First-principles data

Crystal  Space group  Case  Method  Average DOS within approximately ±0.2 eV of the Fermi level [states/eV per atom]
Ti2Ag  I4/mmm  (001) facet, 11.8-Å-thick slab  DFT-PBE  1.654